Computed values

W2ReMoSn2 (Cmcm)
functional: MS-PBEl
remark: doubtful: it includes the strain energy of another functional's geometry
heat of formation: 0.05 eV per atom

monoclinic Sb2CrS6 (C2/m), freestanding sheet, 1 monolayer
functional: rVV10
heat of formation: -0.31 eV per atom

tetragonal InRh2Ta2 (I4/mmm)
functional: HSE06
remark: doubtful: it includes the strain energy of another functional's geometry
heat of formation: -0.61 eV per atom

rhombohedral VTi3CN3 (R3m)
functional: r2SCAN+D3(BJ)
remark: doubtful: it includes the strain energy of another functional's geometry
heat of formation: -1.64 eV per atom

orthorhombic ordered Ba0.5Sr2.5SnTe4 (Amm2)
functional: LDA
remark: doubtful: it includes the strain energy of another functional's geometry
heat of formation: -1.42 eV per atom

orthorhombic Ag2K2GeSe4 (Fddd)
functional: LDA
remark: doubtful: it includes the strain energy of another functional's geometry
heat of formation: -0.56 eV per atom

tetragonal Tl2MgSiSe4 (I-42m)
functional: HSE06
heat of formation: -0.75 eV per atom

orthorhombic Sn4Mn4La3 (Immm)
functional: r²SCAN
remark: not the ground state
heat of formation: -0.53 eV per atom

TiV2Ge2 (P4/mbm)
functional: LDA
remark: doubtful: it includes the strain energy of another functional's geometry
heat of formation: -0.44 eV per atom

trigonal Zn2MgSrSi2 (P-3m1)
functional: MACE-MPA-0 (machine-learned potential)
heat of formation: -0.26 eV per atom

CoI3 (R-3), sheet, 1 layer
functional: LDA
remark: doubtful: it includes the strain energy of another functional's geometry
heat of formation: -0.49 eV per atom

rhombohedral PdSrF6 (R-3m)
functional: PBEsol
heat of formation: -2.34 eV per atom